Simulation summary

Calculations on the gas-phase dissociative electron attachment e⁻ + SF3Br → SF2Br⁻ + F with B2GP-PLYP-D3(BJ)//ωB97X-D3(BJ) (remark: not checked against measurements) yield a minimum energy thermochemically required for the reaction at 0 K of 0.02 eV. Calculations on the gas-phase dissociative ionization e⁻ + Pd(allyl)F → Pd(allyl) + F⁺ + 2 e⁻ with ωB97M-V//ωB97X-D3(BJ) (remark: not checked against measurements) yield a minimum energy thermochemically required for the reaction at 0 K of 21.75 eV. With B2GP-PLYP-D3(BJ)//ωB97X-D3(BJ), we obtain for the gas-phase DEA pathway from V(OH)₂ to the fragment anion OH⁻ and its neutral counterpart V(OH) (remark: not checked against measurements) a minimum energy thermochemically required for the reaction at 0 K of 3.53 eV. Calculations on the gas-phase dissociative electron attachment e⁻ + Te(SiMe3)F → TeF + SiMe3⁻ with ωB97M-V//ωB97X-D3(BJ) (remark: not checked against measurements) yield a minimum energy thermochemically required for the reaction at 0 K of 1.95 eV. With CCSD(T)//ωB97X-D3(BJ), we obtain for the gas-phase dissociative ionization e⁻ + ZrCpH2 → ZrCpH⁺ + H + 2 e⁻ (remark: not checked against measurements) a minimum energy thermochemically required for the reaction at 0 K of 9.02 eV. With ωB97M-V//ωB97X-D3(BJ), we obtain for the gas-phase dissociative electron attachment e⁻ + (CH2SiCl2)2 → C2H4Cl3Si2 (SMILES Cl[Si]1C[Si](Cl)(Cl)C1) + Cl⁻ (parent molecule: 1,1,3,3-tetrachloro-1,3-disilacyclobutane) (remark: not checked against measurements) a minimum energy thermochemically required for the reaction at 0 K of 1.23 eV. With B2GP-PLYP-D3(BJ)//ωB97X-D3(BJ), we obtain for dissociative electron attachment to gas-phase Y(SiH₃)Cl₂ yielding Cl⁻ and Y(SiH₃)Cl (remark: not checked against measurements) a minimum energy thermochemically required for the reaction at 0 K of 1.79 eV. With r²SCAN-D4//ωB97X-D3(BJ), we obtain for the dissociative attachment process e + HN₃ → H + NNN⁻ in the gas phase (parent molecule: hydrazoic acid) (remark: not checked against measurements) a minimum energy thermochemically required for the reaction at 0 K of 1.12 eV. With r²SCAN-D4//ωB97X-D3(BJ), we obtain for the gas-phase ion-pair formation e⁻ + LaHEt2 → LaHEt⁺ + C2H5⁻ + e⁻ (remark: not checked against measurements) a minimum energy thermochemically required for the reaction at 0 K of 8.02 eV. With PBE0-D3(BJ)//ωB97X-D3(BJ), we obtain for the gas-phase dissociative ionization e⁻ + Mo(NtBu)2(NH2) → Mo(NtBu)(NH2) + NtBu⁺ (rearranged) + 2 e⁻ (remark: not checked against measurements) a minimum energy thermochemically required for the reaction at 0 K of 10.51 eV. With B2GP-PLYP-D3(BJ)//ωB97X-D3(BJ), we obtain for the gas-phase dissociative ionization e⁻ + HfCpCl3 → HfCpCl2⁺ + Cl + 2 e⁻ (remark: not checked against measurements) a minimum energy thermochemically required for the reaction at 0 K of 11.82 eV. Calculations on the gas-phase ion-pair formation e⁻ + GaCl(OMe) → Ga(OMe)⁺ + Cl⁻ + e⁻ with CCSD(T)//ωB97X-D3(BJ) (remark: not checked against measurements) yield a minimum energy thermochemically required for the reaction at 0 K of 7.68 eV.